DFT results

Compound; System; Functional; Remark; Result
hydroxylated α-Al₂O₃(0001) (15.3 bridging OH/nm²); "surface O atom (bonded to 2 Al, and to Zr of the adsorbate; level with the adsorbate-free surface's top heavy atom; one of 2 alike) beside the adsorbed product of the step O-H* + O-ZrCl3* → (O)2ZrCl2* + HCl (earlier: ZrCl4 binds at O-H and loses Cl as HCl), surface concentration Γ = 0.73 nm⁻²"; PBEsol ΔSCF on r2SCAN+rVV10 geometries; "its lab check passed, but had no case like this; the product may have lower forms"; "O 1s XPS peak position on a binding-energy scale zeroed at the adsorbate-free surface's vacuum level and calibrated with one measured line 534.28 eV; XPS chemical shift of O 1s from the substrate component -0.06 eV"
(101) face of alpha-cristobalite SiO₂ carrying 4.9 hydroxyls per square nanometre as single silanols; "O atom (in C9H17HfN2O3; bonded to 2 O) of the adsorbed product of the step O-Hf(C5H5)(NMe2)2* + O3 → O-Hf(C5H5)(NMe2)(NMeCH2-OOOH)* (earlier: HfCp(NMe2)3 binds at O-H and loses NMe2 as HNMe2), surface concentration Γ = 0.61 nm⁻²"; PBEsol ΔSCF on r2SCAN+rVV10 geometries; "its lab check passed, but had no case like this; the product may have lower forms; less sure, as electrons probably drifted into a level that the hole pulls down"; "O 1s XPS peak position on a binding-energy scale zeroed at the adsorbate-free surface's vacuum level and calibrated with one measured line 540.76 eV; XPS chemical shift of O 1s from the substrate component 2.81 eV"
F-terminated m-HfO₂(-111) (18.3 F nm⁻²); "O atom (bonded to C, and to Hf of the surface; accepting an H bond from O) of intact adsorbed hexafluoroacetylacetone (enol), surface concentration Γ = 0.76 nm⁻²"; PBEsol ΔSCF on r2SCAN+rVV10 geometries; "its lab check passed, but had no case like this; the surface is metastable, as it has a lower form; a bond of the surface opens"; "O 1s XPS peak position on a binding-energy scale zeroed at the adsorbate-free surface's vacuum level and calibrated with one measured line 539.03 eV; XPS chemical shift of O 1s from the substrate component 1.20 eV"
Si(100)-(2×1), with one OH and one H on each dimer, and every OH on the same side of the row; "O atom (bonded to C and Al; accepting an H bond from O) of intact adsorbed AlMe2(OiPr), coverage 0.85 per nm²"; r2SCAN ΔSCF on r2SCAN+rVV10 geometries; its lab check passed, but had no case like this; O 1s XPS peak position on a binding-energy scale zeroed at the adsorbate-free surface's vacuum level and calibrated with one measured line 535.36 eV
0.5 ML O(3-fold hollow)/Mo(110)-(2×1); "O atom (in CO; bonded to C) of reacted W(CO)6 (split into C5O5W (on Mo and O) and CO (on Mo)), surface concentration Γ = 0.89 nm⁻²"; PBEsol ΔSCF on r2SCAN+rVV10 geometries; "its lab check passed, but had no case like this; other products may be lower"; O 1s XPS peak position on a Fermi-referenced binding-energy scale calibrated with one measured line 531.31 eV